Calculations on Mg_{Na}⁰ in kononovite (NaMgSO4F) (32-atom cell) with DFT-r2SCAN yield a max. displacement of host atoms of 0.209 Å. With DFT-r2SCAN, we obtain for NbNi17 [C2/m] (middle pair) an electronic density of states near the Fermi level (within about 0.4 eV) of 1.279 states/eV per atom, a spin polarization near the Fermi level of -67.84 %, a M_tot per cell of 16.91 Bohr magnetons and a largest local magnetic moment (spin contribution) of 0.717 Bohr magnetons. Calculations on BeZn2Te2Se [No. 8] with PBE0+SOC yield a mixing enthalpy with respect to P3m1 BeZn2Te3 and P3m1 BeZn2Se3 of 34.72 meV/atom. With SevenNet-0 (machine-learned potential), we obtain for AgNi2GaF8 [No. 65] a lowest q = 0 optical phonon frequency ν_opt (minus sign if imaginary) of 56.74 1/cm. With DFT-r2SCAN, we obtain for V_{Ga}⁰ in TaNiGa [No. 216] (24-atom cell) an avg. 1NN radial relaxation around the defect (+ outward, − inward) of 0.016 Å and a max. displacement of host atoms of 0.018 Å. With DFT-r2SCAN, we obtain for V_{C}⁰ (next to 1 Hf and 5 Ti) in HfTi3C2Si2 [No. 6] (32-atom cell) an electronic density of states near the Fermi level (within about 0.4 eV) of 0.496 states/eV per atom. With r2SCAN+SOC, we obtain for the (100) surface of RhPt3 [I4/mmm] (5.8 Å film) (remark: doubtful: it includes the strain energy of another functional's geometry) a surface energy σ of 2.18 J m⁻². With DFT-HSE06, we obtain for the (11-20) surface of ZnWN2 [P63/mmc] (5.8 Å film) an ionisation energy of 4.01 eV. Calculations on a (10-10)-oriented film of YPt2Ga (about 11 Å thick (on the ordered crystal's own axes), with Pd for the outermost Pt) with DFT-r2SCAN yield an electronic density of states near the Fermi level (within about 0.2 eV) of 0.507 states/eV per atom. With DFT-HSE06, we obtain for Au substituting for Ag in AgCu6 [I4/mmm] (1 in 5) an energy of substitution of -0.35 eV. With r2SCAN+D3(BJ), we obtain for ordered Hf0.2Zr0.8Se2 [No. 12] (remark: doubtful) a me* of 0.52 m_e. Calculations on Ir_{Cu} in CuPN2 [No. 122] (1 in 10) with DFT-HSE06 yield a calculated energy separation between the highest filled and lowest empty states of 1.767 eV. With DFT-r2SCAN, we obtain for Pb_{Al} in InGa3Al2P6 [No. 21] (1 in 4) a unit cell dimension a of 5.625 Å, a b of 16.74 Å, a c-axis lattice parameter of 5.594 Å, a doped-site bond distance d_avg, averaged over the 4 nearest neighbours of 2.673 Å and a volumetric strain based on volume per atom of 3.531 %. With SevenNet-l3i5 (machine-learned potential), we obtain for TaNb4CN4 [No. 107] an atomic volume of 11.1 Å³ per atom. Calculations on Nb substituting for Zr in cubic BaZrO3 [Pm-3m] (1 in 8) with optB88-vdW (remark: doubtful) yield a M_tot per cell of 0.332 Bohr magnetons and a largest local magnetic moment (spin contribution) of 0.170 Bohr magnetons. Calculations on Cr_{Cu}⁰ in Cu2Cr3SbSe8 [No. 166] (28-atom cell) with DFT-PBEsol yield an electronic density of states near the Fermi level (within about 0.4 eV) of 0.311 states/eV per atom, a spin polarization near the Fermi level of 54.64 %, a M_tot per cell of 19.65 Bohr magnetons and a largest local magnetic moment (spin contribution) of 3.100 Bohr magnetons. With BLYP, we obtain for the orthorhombic Pd2Sn (010) surface (4.3 Å film) (remark: doubtful: it includes the strain energy of another functional's geometry) a surface energy σ of 0.57 J m⁻². Calculations on the Ti5Te (100) surface [No. 65] (8.1 Å film) with DFT-HSE06 (remark: doubtful: it includes the strain energy of another functional's geometry) yield a surface energy σ of 1.61 J m⁻². Calculations on Ti2Al3 [No. 69] with MVS yield an electronic density of states near the Fermi level (within about 0.4 eV) of 0.636 states/eV per atom. With DFT-r2SCAN, we obtain for Pt_{Ir} (next to 8 Ir and 4 Ni) in Ir3Ni4 [No. 139] (1 in 15) a unit cell dimension a of 2.674 Å, a c-axis lattice parameter of 23.85 Å, a doped-site bond distance d_avg, averaged over the 12 nearest neighbours of 2.664 Å and a volumetric strain based on volume per atom of 0.199 %. Calculations on the CePtZn (001) surface [No. 62] (7.9 Å film) with DFT-PBEsol yield an electronic density of states near the Fermi level (within about 0.2 eV) of 2.750 states/eV per atom, a spin polarization near the Fermi level of 67.30 % and a largest local magnetic moment (spin contribution) of 0.841 Bohr magnetons. Calculations on the GaO (001) surface [No. 92] (13.5 Å film) with mTASK yield a workfunction of 5.17 eV. Calculations on TiVInC [No. 186] with MACE-MPA-0 (machine-learned potential) yield a bulk elastic modulus of 155 GPa. Calculations on the Ba2IrPdIn4 (010) surface [No. 38] (11.3 Å film) with DFT-r2SCAN yield a workfunction of 3.42 eV. With MACE-MPA-0 (machine-learned potential), we obtain for the Ti3VC2N2 (010) surface [No. 8] (4.5 Å film) a surface energy σ of 3.12 J m⁻². With DFT-r2SCAN, we obtain for the In2Al (001) surface [No. 15] (8.9 Å film) a workfunction of 3.98 eV. Calculations on Pt substituting for Au in Ca2AuCu3Ge4 [P-4m2] (1 in 4) with DFT-HSE06 (remark: doubtful: it includes the strain energy of another functional's geometry) yield an energy of substitution of -1.11 eV. Calculations on YbLuO2Cl2 [P2/m] with r2SCAN-L (remark: doubtful: it includes the strain energy of another functional's geometry) yield a mixing enthalpy with respect to R-3m YbOCl and R-3m LuOCl of -0.216 meV/atom. With DFT-r2SCAN, we obtain for the (10-10) surface of Zr3PtNi2Zn3 [P-62m] (12.0 Å film) an electronic density of states near the Fermi level (within about 0.2 eV) of 0.718 states/eV per atom. With r2SCAN+D3(BJ)-ATM, we obtain for V_{Ca}⁰ in Ca2Rh3Zn [No. 166] (24-atom cell) an electronic density of states near the Fermi level (within about 0.4 eV) of 0.908 states/eV per atom. Calculations on the (100) surface of Nb3Al8 [C2/m] (13.8 Å film) with vdW-DF2 (remark: doubtful: it includes the strain energy of another functional's geometry) yield a surface energy σ of 1.59 J m⁻². With AM05, we obtain for In_{Mn} in orthorhombic MnAl6 (1 in 4) (remark: doubtful: it includes the strain energy of another functional's geometry) an energy of substitution of 3.50 eV.